Simulation summary

We ran DFT (r2SCAN) on an O atom (neighbours Zn at 1.91 Å (which has 4 O), Ga at 1.93 Å (5 O), In at 2.06 Å (5 O); 3.18 Å from the defect) at an O vacancy with one H 2.3 Å away (charge -1; as H on metal; the missing O was bonded to 3 In and 1 Ga; the metals nearest to the vacant site are In at 1.9 Å, In at 1.9 Å, Ga at 2.1 Å, In at 2.6 Å and Ga at 3.6 Å) in InGaZnO$_{4}$ in the amorphous state (remark: not checked against measurements; a learned potential made the glass; it may ionize in a larger cell; metals trap two of the electrons, and in HSE06 such forms are almost never as stable as charge +1; without the cell's charged background, about 0.2 eV higher per unit of positive charge; with the core hole its sign may differ) and found that its initial-state O 1s binding-energy shift (relative to its element's mean in the defect-free film) is -0.46 eV and its initial-state O 1s binding-energy shift (relative to the same atom without the defect) is 0.28 eV.